orthorhombic GeO₄Si (C222₁), substitutional nitrogen on the oxygen site (NO) (site 2 of 2), 12.5% N doping by HSE06@PBE => theoretical HOMO-LUMO gap 2.970 eV, net spin magnetisation per cell 1 μ_B, largest local magnetic moment (spin contribution) 0.294 μ_B
trigonal BiSb₅Te₆ (P3m1) by revPBE+D3(BJ) => theoretical HOMO-LUMO gap 0.018 eV
trigonal Ge₃Si (P3m1), substitutional indium on the germanium site (InGe) (site 5 of 6), 1 out of 24 by LDA => theoretical HOMO-LUMO gap 0.000 eV
monoclinic Co₂GeSi (P2₁), neutral silicon-on-cobalt antisite defect (SiCo) (next to 6 Co, 3 Ge and 4 Si), calculated in a cell of 32 atoms by GGA-PBE => theoretical HOMO-LUMO gap 0.000 eV
Ga8P3As3Sb2 (Pm), neutral P vacancy (site 3 of 3), 32-atom cell by LDA => theoretical HOMO-LUMO gap 0.000 eV
trigonal Ga₂NP (P3m1), substitutional oxygen on the nitrogen site (ON) (site 1 of 2), 1 out of 8 by LDA => theoretical HOMO-LUMO gap 0.000 eV
Sn2GeSeTe2 (P3m1), In substituting for Sn (next to 6 Te), 12.5% In by GGA-PBE => theoretical HOMO-LUMO gap 0.000 eV
InSbTe₃, neutral tellurium vacancy (VTe) (next to 2 In and 1 Sb) in a sheet, calculated in a cell of 20 atoms by GGA-PBEsol => theoretical HOMO-LUMO gap 0.000 eV